CsHfF5 (space group P4/m); r²SCAN+rVV10; heat of formation -3.8 eV/atom
KInCl3F (space group P-6); DFT-r2SCAN; total magnetic moment per atom 0.0 μ_B/atom
La2PI2 (space group P-3m1); r²SCAN+rVV10; total magnetic moment per atom 0.0 μ_B/atom
La4GeAs2I2 (space group P-3m1), temperature: 300; Boltzmann equation in PET-MAD, on a structure that the potential relaxed and DFT didn't; cutoff MFP giving half of the total lattice thermal conductivity at 300 K by the BTE with a machine-learned force field 18.7 nm